[PBEsol+D3(BJ)] C6 Si5 Sn1 (Pmm2), O_i^× defect, 48-atom supercell, elemental reference states (remark: doubtful: it includes the strain energy of another functional's geometry): formation energy = -0.09 eV
[TM] Pb1 Pt5 Si1 (P4/mmm), Pb_i^× defect, 28-atom supercell, elemental reference states (remark: doubtful: it includes the strain energy of another functional's geometry): formation energy = 3.47 eV